Simulation summary

Calculations on gaseous RuO3 (name: ruthenium trioxide) with B2GP-PLYP-D3(BJ)//ωB97X-D3(BJ) (remark: not checked against measurements; spin-contaminated; this method's vertical and adiabatic electronic energies are in an impossible order, so at least one is poor) yield an electron affinity E(optimized neutral) − E(optimized anion) of 2.44 eV.

With DD-RSH-CAM, we obtain for the silver interstitial (Ag_i) in tetragonal hafnium silicate (HfSiO4) (I41/amd) (remark: a lower state may be missing; the carriers may be the host's own; less sure for a partly filled d or f shell; a charge may not be stable; this method missed its lab check) an E(3+/2+) - E_VBM of 0.89 eV and an E_CBM - E(3+/2+) of 8.00 eV.

Calculations on a hydrogen–hydrogen defect pair (H_i–H_i) in romarchite (tin monoxide) (charge +2, C1 symmetry, local vibrational mode: the 6th highest of 6, a bend or wag of H across its bond to O) with r²SCAN (remark: the structure may be metastable in r2SCAN) yield a harmonic frequency ω of 723 cm⁻¹ and a harmonic frequency ω with an O atom 0.98 Å away from the defect's H labeled as ¹⁸O instead of ¹⁶O of 722 cm⁻¹.

Calculations on InAlP2 (P-4m2) with Sn on 12.5% of the Al sites (1.4×10²¹ cm⁻³) (ordered alloy, periodic array of neutral dopants, at the undoped r2SCAN lattice, no spin-orbit coupling) with LAK on r2SCAN geometries (remark: not checked against measurements) yield a conduction band velocity normalized to the undoped band's at the level one electron per dopant would reach (corrected for the dopant array's band folding) of 0.99, an unfolded conduction band (CB) weight at the Fermi level for an electron density equal to the dopant density of 76 %, a Sn-derived fraction of the conduction band (CB) at the nominal Fermi level for one electron per impurity of 14 % and a CB weight on replaced host atom (undoped, at EF for n = N_dopant) of 2.8 %.

With r2SCAN-D4/SMD//B3LYP-D4, we obtain for the aqueous cleavage of the Si-N bond of Si(OSiH3)(NH2)2-NHSiH3 (a cluster model of silicon oxynitride) by water (helped by NH3) (3 further explicit waters, etchant at 1 mol/L, associative path) (remark: this method missed its lab check; probably overstates the barrier, as another protonated group would leave first; ωB97M-V's Si-N barriers are far below those from measured etch rates) a Δ‡G at 25 °C (greatest increase from the reactants or any preceding local minimum) of 46.0 kJ mol⁻¹ and a base-10 logarithm of the per-bond Eyring rate in s⁻¹ at 25 °C and an etchant concentration of 1 mol L⁻¹ of 4.7.

Calculations on Li on Ga's site next to O on N's site in wurtzite GaN (P63mc) (net spin 2 μB at charge +1 and 1 μB at charge 0) with r2SCAN + one-dimensional multiphonon theory with HSE06 coupling (remark: the carrier changes its orbital on the way; one charge would lose its carrier to a band; such values missed their lab check badly, and real capture can be far faster) yield a direct nonradiative multiphonon hole capture cross section at T = 300 K, initial charge state 0 of 4.2e-18 cm².

With ωB97X-D3(BJ), we obtain for the gas-phase abstraction reaction between Rh(EtCp)(CO)2 and OH yielding Rh(cyclo[C(CHCH3)CHCHCHCH])(CO)2 plus H2O a reaction entropy change ΔS at 298 K and a pressure of 1 bar of 15.2 J/(mol K) and a zero-point vibrational energy contribution to the heat of reaction of -4.4 kJ mol⁻¹.

With RPBE//rev-vdW-DF2, we obtain for CHOH on PF3/Mo(110) at a precoverage of 3.6 PF3/nm² (1.12 nm² cell) (remark: the same calculation in rev-vdW-DF2 missed its lab check on clean surfaces) a formation energy taking CH4(g), H2O(g) and H2(g) as reference states of 1.50 eV.

Calculations on the gas-phase proton-transfer reaction Al(C2H5)3 + PH3 → Al(C2H5)2(PH2) + C2H6 with transition-state theory with Eckart tunneling on PBE0-D3(BJ)//ωB97X-D3(BJ) (remark: the same calculation in ωB97M-V missed its lab check on rates) yield a log10 k at 100 °C (high-pressure limit, k in cm³ molecule⁻¹ s⁻¹) of -20.9, a log10 k at 200 °C (high-pressure limit, k in cm³ molecule⁻¹ s⁻¹) of -19.4, a log10 k at 300 °C (high-pressure limit, k in cm³ molecule⁻¹ s⁻¹) of -18.4 and a log10 k at 400 °C (high-pressure limit, k in cm³ molecule⁻¹ s⁻¹) of -17.6.

With ωB97M-V/C-PCM//B3LYP-D4, we obtain for Si–H bond cleavage in the silicon cluster model SiH(SiH3)(OH)-H by HF2⁻ in aqueous solution (3 further explicit waters, etchant at 1 mol/L, associative path) (remark: this method missed its lab check) a ΔGRC relative to isolated reactants (T = 25 °C) of 21.6 kJ mol⁻¹, a Gibbs energy of activation Δ‡G for TS1 measured from the isolated reactants (formation of the Si-F bond, 25 °C) of 57.8 kJ mol⁻¹, a ΔG(separated reactants → intermediate adduct) at 25 °C of 30.6 kJ mol⁻¹, a ΔG(separated reactants → TS2) for Si–H bond cleavage with transfer of H at 25 °C of 50.0 kJ mol⁻¹ and a ΔG of the product complex vs. separated reactants (25 °C) of -83.3 kJ mol⁻¹.

Calculations on the gas-phase dissociation Fe(dmbd)(CO)3 → Fe(dmbd)(CO)2 + CO (dmbd: 2,3-dimethylbutadiene) with r2SCAN-D4//ωB97X-D3(BJ) (remark: not checked against measurements; the double hybrid and the other functionals disagree; a ground state's spin is unsure) yield a D_0 of 2.29 eV.

Calculations on the gas-phase dissociative ionization e⁻ + NbCl4(OiPr) → NbCl4 + OiPr⁺ (rearranged) + 2 e⁻ with PBE0-D3(BJ)//ωB97X-D3(BJ) (remark: not checked against measurements) yield a thermodynamic energy threshold E_thr at 0 K of 8.93 eV.